Simulation summary

## TiTaN2 in I41/amd, no. 141, Ni-for-Ta substitution, chemically ordered alloy
DFT-r2SCAN results
remark: not checked against measurements
Ni impurity formation energy, referenced to bulk Ni and bulk Ta: 1.56 eV

## an extra Ru atom in organosilicate glass (SiCOH) with one methyl group to each Si, charge 0, mean over cells' lowest sites
DFT-r2SCAN results
remark: not checked against measurements; the glass is a bond-switching model
solution energy relative to bulk Ru: 4.16 eV
insertion energy relative to an isolated Ru atom: -2.12 eV

## amorphous-phase SiO2, one CH4 molecule, most stable location in one simulation box, center-to-nearest-atom distance in undisturbed glass: 3.38 Å, shortest contact: H···O 2.82 Å
r2SCAN on r2SCAN+rVV10 geometries results
remark: not checked against measurements; a learned potential made the glass
solution energy (relative to the free gas, negative if bound): -0.09 eV

## extra ruthenium atom in sp² amorphous BN, net charge +2, Fermi energy at midgap, cell average over ground-state sites
PBEsol on r2SCAN geometries results
remark: not checked against measurements; the glass is a bond-switching model; the glass settled further in some cells
solution energy relative to bulk Ru: 3.87 eV
insertion energy relative to an isolated Ru atom: -3.90 eV

## RuSi in Pm-3m, no. 221, one Cl atom captured by the Si monovacancy, Cl coordinated by 8 Ru and 6 Si, vacancy formation energy included, Cl referenced to Cl2 gas and removed Si to elemental Si
r2SCAN+rVV10 on rescaled r2SCAN geometries results
remark: not checked against measurements
energy of solution ΔE_sol (ZPE not included): 4.05 eV
ZPE-corrected solution energy (ZPE from r2SCAN): 4.07 eV

## TiAlN2 in I41/amd, Na on Ti's site, an ordered alloy
DFT-r2SCAN results
remark: not checked against measurements
Na impurity formation energy, referenced to bulk Na and bulk Ti: 2.57 eV

## RuAl in Pm-3m, no. 221, Ag-for-Ru substitution, rich limits from the elemental reference phases or the onset of spontaneous vacancy formation, neglecting secondary compound phases
RPBE on r2SCAN geometries results
remark: not checked against measurements
dissolution energy of Ag from bulk Ag (Ru-rich): 0.62 eV
dissolution energy of Ag from bulk Ag (Al-rich): -0.65 eV

## Ta2C in P-3m1, no. 164, W at an interstitial site
PBEsol on r2SCAN geometries results
remark: not checked against measurements
solution energy of W relative to bulk W: 7.92 eV

## Al3Sc in Pm-3m, no. 221, Ge-for-Al substitution
RPBE on r2SCAN geometries results
remark: not checked against measurements
Ge impurity formation energy, referenced to bulk Ge and bulk Al: 0.29 eV

## NiAl in Pm-3m, no. 221, In-for-Ni substitution
optB86b-vdW on r2SCAN geometries results
remark: not checked against measurements
In impurity formation energy, referenced to bulk In and bulk Ni: 3.19 eV

## organosilicate glass (SiCOH) with one methyl group to each Si (modelled as Si22C22O33H66), one HCl molecule, at one cell's lowest site, centred 2.7 Å from the nearest atom of the undisturbed glass, closest contact H to O 1.80 Å
rev-vdW-DF2 on r2SCAN+rVV10 geometries results
remark: not checked against measurements; the glass is a bond-switching model
solution energy (relative to the free gas, negative if bound): -0.49 eV

## amorphous Si40C44H60 (SiC:H, [H] = 42 at.%), one Cl2 molecule, most stable location in one simulation box, center-to-nearest-atom distance in undisturbed glass: 2.26 Å, shortest contact: Cl···H 2.22 Å
PBE0-D3(BJ) on r2SCAN+rVV10 geometries results
remark: not checked against measurements; the glass is a bond-switching model; for the intact gas, which may also react with the glass
solution energy (relative to the free gas, negative if bound): 0.47 eV

## amorphous-phase ZrSiO4, one He atom, most stable location in one simulation box, center-to-nearest-atom distance in undisturbed glass: 2.53 Å, shortest contact: He···O 2.56 Å
rev-vdW-DF2 on r2SCAN+rVV10 geometries results
remark: not checked against measurements; a learned potential made the glass
solution energy (relative to the free gas, negative if bound): 0.06 eV

## TaC in Fm-3m, no. 225, Au-for-C substitution, rich limits from the elemental reference phases or the onset of spontaneous vacancy formation, neglecting secondary compound phases
RPBE on r2SCAN geometries results
remark: not checked against measurements
dissolution energy of Au from bulk Au (Ta-rich): 4.97 eV
dissolution energy of Au from bulk Au (C-rich): 5.39 eV

## Ta2AlC in P63/mmc, H trapped at a vacancy of C, H next to 6 Ta, including the vacancy's formation, H taken from H2 gas, removed C referred to the pure element
PBEsol on rescaled r2SCAN geometries results
remark: not checked against measurements
energy of solution ΔE_sol (ZPE not included): 1.48 eV
ZPE-corrected solution energy (ZPE from r2SCAN): 1.48 eV

## Ir in Fm-3m, no. 225, N bound to a monovacancy, nitrogen uptake from gaseous N2 at a site bordered by 3 Ir, counting the cost of creating the vacancy
DFT-r2SCAN results
remark: not checked against measurements
energy of solution ΔE_sol (ZPE not included): 3.78 eV
E_sol (with ZPE): 3.79 eV

## atomic Ru incorporated interstitially in a-C:H ([H] = 36 at.%), net charge -1, Fermi energy at midgap, cell average over ground-state sites
DD-PBE0 on r2SCAN geometries results
remark: not checked against measurements; the glass is a bond-switching model; the glass settled further in some cells
insertion energy relative to an isolated Ru atom: -1.98 eV

## CuAl2 in I4/mcm, no. 140, one C atom captured by the Al monovacancy, C coordinated by 4 Al, vacancy formation energy included, referenced to diamond and elemental Al
r2SCAN+rVV10 on rescaled r2SCAN geometries results
remark: not checked against measurements
energy of solution ΔE_sol (ZPE not included): 2.34 eV

## MoC in P-6m2, no. 187, Al-for-Mo substitution
DFT-r2SCAN results
remark: not checked against measurements
Al impurity formation energy, referenced to bulk Al and bulk Mo: 2.87 eV

## Zr in P63/mmc, interstitial Ag
optB86b-vdW on r2SCAN geometries results
remark: not checked against measurements
solution energy of Ag relative to bulk Ag: 2.39 eV

## WSi2 in I4/mmm, Mg on Si's site, rich limits set by the pure elements or spontaneous vacancies, ignoring other compounds
optB86b-vdW on r2SCAN geometries results
remark: not checked against measurements; may not be converged with the cell's size
dissolution energy of Mg from bulk Mg (W-rich): 0.63 eV
dissolution energy of Mg from bulk Mg (Si-rich): 1.09 eV

## an extra Sn atom in amorphous Si3N4, charge 0, mean over cells' lowest sites
PBEsol on r2SCAN geometries results
remark: not checked against measurements; a learned potential made the glass; the guest binds to a flaw of the glass in some cells; this method may prefer other sites
solution energy relative to bulk Sn: 1.46 eV
insertion energy relative to an isolated Sn atom: -2.10 eV

## amorphous SiOCN containing 11 atomic percent hydrogen (modeled as Si40O40N18C10H14), one HF molecule, most stable location in one simulation box, center-to-nearest-atom distance in undisturbed glass: 1.89 Å, shortest contact: H···O 1.56 Å
rev-vdW-DF2 on r2SCAN+rVV10 geometries results
remark: not checked against measurements; the glass is a bond-switching model; for the intact gas, which may also react with the glass
solution energy (relative to the free gas, negative if bound): -0.69 eV

## organosilicate glass (SiCOH) with two methyl groups to three Si (modelled as Si27C18O45H54), one Ne atom, at one cell's lowest site, centred 3.18 Å from the nearest atom of the undisturbed glass, closest contact Ne to H 3.13 Å
r2SCAN+rVV10 results
remark: not checked against measurements; the glass is a bond-switching model
solution energy (relative to the free gas, negative if bound): -0.14 eV
zero-point correction to the dissolution energy: 0.01 eV

## copper interstitial in amorphous SiBCN with 8% hydrogen, net charge +2, Fermi energy at midgap, cell average over ground-state sites
HSE06 on r2SCAN geometries results
remark: not checked against measurements; the glass is a bond-switching model; the guest binds to a flaw of the glass in some cells; an electronic state is unsure; the glass settled further in some cells
insertion energy relative to an isolated Cu atom: -1.84 eV

## TiC in Fm-3m, no. 225, Pt-for-Ti substitution
PBEsol on r2SCAN geometries results
remark: not checked against measurements
Pt impurity formation energy, referenced to bulk Pt and bulk Ti: 4.53 eV

## sp²-hybridized amorphous BN, one He atom, most stable location in one simulation box, center-to-nearest-atom distance in undisturbed glass: 3 Å, shortest contact: He···B 3.00 Å
r2SCAN+rVV10 results
remark: not checked against measurements; the glass is a bond-switching model
solution energy (relative to the free gas, negative if bound): -0.06 eV
zero-point correction to the dissolution energy: 0.01 eV

## lithium interstitial in amorphous SiOCN with 11% hydrogen, net charge +1, Fermi energy at midgap, cell average over ground-state sites
PBEsol on r2SCAN geometries results
remark: not checked against measurements; the glass is a bond-switching model
solution energy relative to bulk Li: -1.29 eV
insertion energy relative to an isolated Li atom: -2.97 eV

## SiO2 glass with six Si atoms per OH group (represented by Si36O75H6), one Ne atom, most stable location in one simulation box, center-to-nearest-atom distance in undisturbed glass: 3.27 Å, shortest contact: Ne···O 3.27 Å
r2SCAN+rVV10 results
remark: not checked against measurements; the glass is a bond-switching model
solution energy (relative to the free gas, negative if bound): -0.15 eV
zero-point correction to the dissolution energy: 0.01 eV

## excess In atom dissolved in porous OSG (SiCOH) at two methyl groups per three Si, charge state q = 0, lowest-energy site per supercell, averaged over supercells
PBEsol on r2SCAN geometries results
remark: not checked against measurements; the glass is a bond-switching model
solution energy relative to bulk In: 2.30 eV
insertion energy relative to an isolated In atom: -0.43 eV

## hydrogenated amorphous silicon carbonitride (SiCN:H) with 21% H (modelled as Si46N32C26H28), one CO2 molecule, at one cell's lowest site, centred 1.59 Å from the nearest atom of the undisturbed glass, closest contact O to H 1.94 Å
rev-vdW-DF2 on r2SCAN+rVV10 geometries results
remark: not checked against measurements; the glass is a bond-switching model; for the intact gas, which may also react with the glass
solution energy (relative to the free gas, negative if bound): 0.59 eV

## TiSi2 in Fddd, Mn on Ti's site
RPBE on r2SCAN geometries results
remark: not checked against measurements
Mn impurity formation energy, referenced to bulk Mn and bulk Ti: 1.08 eV